DFT results

trigonal NpInMgCl₆ [#163] by r2SCAN+U → dNN(Mg–Cl) 2.52 Å, dNN(Np–Cl) 2.76 Å, dNN(In–Cl) 3.20 Å
tetragonal Ni₁₅FeGe₄ [#123] by DFT-r2SCAN → dNN(Fe–Ni) 2.47 Å, Ni–Ni nearest-neighbor distance 2.47 Å, dNN(Ni–Ge) 2.50 Å
MgAg2Ga [P4/mmm] by DFT-r2SCAN → dNN(Ag–Ga) 2.86 Å, dNN(Mg–Ag) 2.86 Å
Ca2MgPd [P4/mmm] by DFT-r2SCAN → dNN(Ca–Pd) 3.05 Å, dNN(Ca–Mg) 3.49 Å